Si(001) surface with a 2×1 surface unit cell and H termination, reaction PH3(g) + H* → PH2* + H2(g) (exchange with a surface group; the two bonds swap partners) at a surface Ge atom next to Ge, periodic surface cell, 2.36 nm² | RPBE//r2SCAN+rVV10 (remark: not checked against measurements) | adsorption energy before reaction (negative if bound): 0.21 eV | reaction energy (from the separated reactants to the separated products): -0.11 eV | reaction energy (from the separated reactants to the adsorbed products, before desorption): -0.10 eV | desorption energy of the gaseous product: 0.00 eV
WCl6 adsorbate on the clean (110) surface of molybdenum, coverage 0.89 per nm², reacted: split into WCl2 (on Mo) and 4 × Cl (on Mo), 4 W-Cl bonds opened | r2SCAN+rVV10 (remark: this method missed its lab check; other products may be lower) | reactive adsorption energy from the gas (negative if exothermic): -10.02 eV
tricarbonyl(1,3-cyclohexadiene)ruthenium adsorbed on bare β-Mo2N(001), coverage 0.69 per nm², intact | r2SCAN+rVV10 (remark: this method missed its lab check; the surface is metastable, as it has a lower form; at best metastable, as a reacted form is lower in r2SCAN+rVV10) | adsorption energy (negative if bound): -3.64 eV
a-LaAlO3, reaction La-O + HF → La-F + H-O of one molecule with one La-O bond, attack at La in 8-fold O coordination, breaking a typical 2.5 Å bond to O, which has 1 Al and 3 La nearest neighbors and bond angles of 92°, 98° and 104° with that bond | r2SCAN+rVV10 (remark: a learned potential made the glass; other bonds change too; the molecule falls apart with no barrier) | zero-point correction to the reaction energy (from the free gas and the empty glass): 0.10 eV
the reaction CH3C(CH2)NCHC* → CH2C(CH2)NCHC* + H* on Ni-terminated δ-Ni2Si(100) (axes b < a < c) | r2SCAN+rVV10//rev-vdW-DF2 (remark: the same calculation in rev-vdW-DF2 missed its lab check; the surface itself rearranges) | activation barrier from the adsorbed reactant: 0.87 eV
oxygen vacancy (V_O) close to the interface between amorphous Al2O3 and amorphous In3GaZn2O8, site with 1 Al, 1 Ga and 1 In neighbors in amorphous In3GaZn2O8, 0.1 Å away from interface 1 | TASK (remark: one site in one model; one charge is only metastable; a lower structure may be missing; the same calculation in HSE06 missed its lab check) | transition level above valence band of amorphous In3GaZn2O8 (+2/+1): 3.08 eV
XeF2 adsorbate on the clean (111) surface of rhodium, coverage 1.01 per nm², reacted: split into Xe (on Rh) and 2 × F (on Rh), 2 Xe-F bonds opened | rev-vdW-DF2 (remark: the same calculation in r2SCAN+rVV10 missed its lab check) | reactive adsorption energy from the gas (negative if exothermic): -3.92 eV
Lu2MgGe2 [P4/mbm, #127], r2SCAN-optimized geometry | DFT-PBEsol | mean Fermi velocity: 5.18 ×10⁵ m/s
gas-phase reaction Si(NH2)2(NMe2)2 → Si(NH2)2(NMe2) + NMe2 | a collision-limit estimate on ωB97M-V//PBE0-D3(BJ) (remark: not checked against measurements) | log10 of an upper bound on the high-pressure rate constant in s⁻¹ (200 °C): -25.2 | log10 of an upper bound on the high-pressure rate constant in s⁻¹ (300 °C): -17.2 | log10 of an upper bound on the high-pressure rate constant in s⁻¹ (400 °C): -11.6
loss of one F atom from adsorbed CFO to the Ir(211) surface, leaving CO* and F* | RPBE//rev-vdW-DF2 (remark: not checked against measurements) | reaction energy (each species adsorbed separately): -1.10 eV
4-layer stack of InSe in AbbA BccB CbbC BccB stacking, stacking order: bottom → top, anions: uppercase | rev-vdW-DF2 with spin-orbit coupling (remark: not checked against measurements) | valence band maximum relative to the vacuum above (at 0.15 of the way from Γ to K): -5.630 eV | share of the valence band maximum on layer 1 from the bottom: 17 % | share of the valence band maximum on layer 2 from the bottom: 35 % | share of the valence band maximum on layer 3 from the bottom: 33 % | share of the valence band maximum on layer 4 from the bottom: 15 % | conduction band minimum relative to the vacuum above (at Γ): -5.027 eV
amorphous indium-zinc oxide (1:1 In:Zn), O atom (bonded to 3 In and 1 Zn; 2.71 Å from the defect) at interstitial H (charge -1; as H on metal; nearest metals In at 1.7 Å, In at 1.9 Å, In at 2.7 Å, In at 2.8 Å and In at 3.4 Å) | HSE06 on r2SCAN geometries (remark: such values missed their lab check; a learned potential made the glass; usually not the lowest form at this charge) | quadrupole coupling C_Q of ¹⁷O: 1.63 MHz